Calculations on a lead atom occupying an indium lattice site (Pb_In) (3-fold site) in In3Na5O4 (space group Pmm2) (16.7% Pb-doped) with DFT (r2SCAN) yield a mean density of states in a window of roughly ±0.4 eV centred on E_F of 0.097 states/eV per atom.